Calculations on IrSbTe (space group P21/c) with GGA-PBEsol (remark: doubtful: two programs disagree under PBEsol) yield an enthalpy of formation of -0.42 eV per atom. With GGA-PBEsol, we obtain for the Ga-Al-Bi compound GaAl2Bi3 (space group P3m1) an enthalpy of formation of 0.09 eV per atom.